According to PBEsol, ZrO₂ in the polar orthorhombic Pca2_1 structure with Se substituted on 3.12% of the anion sites (mechanically free Zr₃₂O₆₂Se₂ cell, single-domain switching, spacer layers turning polar and polar layers nonpolar) (remark: not checked against measurements) has an activation barrier for ferroelectric switching of 87.3 meV per formula unit, an E_reversed − E_initial (dopants fixed in place) of 40.7 meV per formula unit and a ½ΔP on switching, c-axis component of 58.3 μC/cm².
At the r2SCAN level, an O atom (bonded to 1 In and 2 Zn; to 2 In and 2 Zn without the defect; 2.64 Å from the defect) at an O vacancy holding one H (charge +1; as H on metal; the missing O was bonded to 3 In and 1 Zn; nearest metals In at 2.1 Å, Zn at 2.4 Å, In at 2.6 Å, In at 2.7 Å and In at 3.0 Å) in amorphous In-Zn-O with In:Zn = 2:1 (remark: such values missed their lab check; a learned potential made the glass; includes a lasting rearrangement of the glass) shows an electric quadrupole coupling constant C_Q of the O-17 nucleus of 3.44 MHz and a quadrupolar asymmetry of 0.21.
At the r2SCAN level, Al-substituted cubic ZnS (F-43m) ([Al] = 4.0×10²⁰ cm⁻³, 1.56% of Zn sites) (regularly spaced neutral dopants, constrained to the pristine r2SCAN cell, no SO coupling) (remark: not checked against measurements) shows an Ω_cell × rms electron–dopant matrix element M_kk′ for k and k′ 0.51 Å⁻¹ apart at 0.81 eV from the band edge of 73 eV Å³.
According to PBEsol on r2SCAN+rVV10 geometries, rutile-type TiO₂ with 4 substitutional P and 1 vacancy, both on the Ti sublattice, per 16 formula units (most stable of the configurations tested, unstressed P1 structure, axes as in ideal rutile with a ≤ b) (remark: not checked against measurements; the rutile cell can't hold a distortion that may lower it) has an average titanium Born charge along a of 5.12 e, a ⟨Z*_bb⟩ of Ti of 5.26 e, an average c-axis Born charge of titanium of 6.07 e, an average phosphorus Born charge along a of 4.14 e, a ⟨Z*_bb⟩ of P of 4.04 e and an average c-axis Born charge of phosphorus of 5.11 e.
According to HISS, Hg on Ti's site in rutile TiO2 (P42/mnm) (net spin 0 μB at charge 0 and 1 μB at charge -1, in a metastable form at charge 0) (remark: one charge is never the lowest (negative U); depends on the cell's size; such values missed their lab check) has a photon energy of vertical emission on electron capture at charge 0, if radiative of 1.76 eV and a vertical photoionisation energy for electron release from charge state -1 of 4.05 eV.
At the r2SCAN level, the Oᵢ–Va_Al center in Al₆Re (Cmcm) (vacancy on the 8f Al site, in a hole beside the vacant site) (remark: not checked against measurements) shows a formation energy relative to that of another arrangement of the same pair of -0.10 eV, a relative formation energy of O (most stable site = 0) under extreme Al-rich conditions, at which a native defect forms at no energy cost of 1.50 eV, a relative formation energy of O (most stable site = 0) under extreme Re-rich conditions, at which a native defect forms at no energy cost of 1.05 eV and a formation energy relative to the most stable O site, at the midpoint of the chemical potential range of 1.27 eV.
At the rev-vdW-DF2//r2SCAN+rVV10 level, a rearranged F-bearing amorphous Al₂O₃ surface in which 3.6 O atoms per nm² have each been replaced by 2 F (1.11 nm^2 surface supercell) (remark: a rebuilt layer, which a real surface needn't reach; one patch of a glass that a learned potential made) shows a ΔV_vac relative to the unmodified surface, referenced to the bulk-like potential in the slab interior of -0.24 eV.
At the LAK on r2SCAN geometries level, wurtzite CdSe (P63mc) with In on 6.25% of the Cd sites (1.1×10²¹ cm⁻³) (periodic array of neutral dopants, at the undoped r2SCAN+rVV10 lattice, no spin-orbit coupling) (remark: the same calculation in HSE06 missed its lab check) shows a Burstein–Moss shift of the undoped host at the same electron concentration in the rigid-band approximation of 1.501 eV, an optical mass for the same number of electrons added to the frozen bands of the undoped host of 0.471 m0 and an unscreened Drude plasma frequency of the pure host with equivalent rigid-band electron doping of 1.79 eV.
At the PBEsol on HSE06 geometries level, an Au_In center in cubic indium(III) oxide (charge +1, spin 1/2, on the In site with 6 O at a mean 2.18 Å, about Ci symmetry, nucleus: In with 6 O at 2.12 to 2.27 Å, 3.38 Å from the atom with the most spin, mean of 2 alike) (remark: this charge is never the stable one) shows a Voronoi spin population of the atom of 0.000 electrons.
According to PW6B95-D3(BJ)//ωB97X-D3(BJ), a gas-phase ligand-exchange intermediate (reactants TaH₂Cl₃ + BH₃, products TaH₃Cl₂ + BH₂Cl) (spin singlet, original and newly formed bonds coexisting) (remark: not checked against measurements) has an enthalpy change from the free reactants at 298 K of -97.2 kJ/mol.
At the PBEsol ΔSCF on r2SCAN+rVV10 geometries level, an F atom (bonded to Mo, and to Hf of the surface; one of 3 alike) of intact adsorbed MoF6 on fluorinated monoclinic HfO2(001), with 7.6 bridging F per nm² (coverage 0.95 per nm²) (remark: its lab check passed, but had no case like this; one of several forms of this termination; the surface is metastable, as it has a lower form; partly dissociated, with a bond stretched by over 18%; at best metastable, as a reacted form is lower) shows a F 1s BE (vs. E_vac of the adsorbate-free surface, one-point calibration to experiment) of 691.00 eV.
According to r2SCAN, a single interstitial Co atom in a-Si₄O₅N₂ (net charge +1, mean of the cells) (remark: not checked against measurements; a learned potential made the glass) has a diffusion barrier for 10 Å of travel starting at the global-minimum site of 1.70 eV.
According to LC-ωPBE-D3(BJ)/SMD//B3LYP-D4, the aqueous cleavage of the In-P bond of In(OH)2(H2O)-PH2 (a cluster model of InP) by HF (1 further explicit water, etchant at 1 mol/L, a path on which the metal first binds the new group) (remark: this method missed its lab check; includes the metal's uptake of water; the metal may hold too few waters) has a ΔG of the reactant complex vs. separated reactants (25 °C) of -12.9 kJ/mol, a free energy ΔG at 25 °C of the first activated complex, for transfer of H, taking the separated reactants as zero of 52.5 kJ/mol, a Gibbs energy of I1 relative to the free reactants, with the bond whole and no new non-water group on the metal, at 25 °C of 18.4 kJ/mol, a free energy of the second transition state (formation of the In–F bond) relative to the isolated reactants at 25 °C of 46.5 kJ/mol, a Gibbs free energy change at 25 °C from the separated reactants to the second intermediate, with the bond intact and a new non-water ligand on the metal center of 1.7 kJ/mol and a relative Gibbs energy of TS3 (In-P scission, 25 °C, separated reactants = 0) of 8.4 kJ/mol.
According to HSE06, a Ge_Al center in Al₈SbAs₇ (F4̄3m) (site 16e of an ordered alloy, neighbours 3×As and 1×Sb, ⟨d⟩ = 2.49 Å) has a shortest Ge–As bond length, q = +1 of 2.46 angstrom, a germanium displacement from the lattice site in the +1 charge state of 0.03 angstrom, a shortest Ge–As bond length, q = 0 of 2.52 angstrom and a germanium displacement from the lattice site in the 0 charge state of 0.06 angstrom.
At the r2SCAN+rVV10 level, the reaction SH* → S* + H* (decomposition of an adsorbed fragment; the group's H moves to a surface Ge atom that is two bonds from its site, and its S atom bonds to a surface Ge atom that is bonded to its site) at the two atoms of one dimer (Ge-SH and Ge-H) on Ge(001)-(2×1) with no spectator adsorbates around the reaction site (periodic surface cell, 2.56 nm²) (remark: this method missed its lab check on barriers; may be too high, as neighbouring dimers tilt alike at a saddle) shows a barrier height of 1.11 eV and a reverse reaction barrier of 1.11 eV.
At the DD-r2SCAN level, a Co_Sn center in rutile stannic oxide (P4₂/mnm) (N↑ − N↓ equivalent to 1 μB at q = 0 and 2 μB at q = -1, higher-lying local minimum at q = -1) (remark: a lower electronic state was found; such values missed their lab check) shows a PL band width W(0 K) for electron capture by the 0 state of 0.59 eV and an emission bandwidth at 0 K for hole capture by a center of charge -1 of 0.49 eV.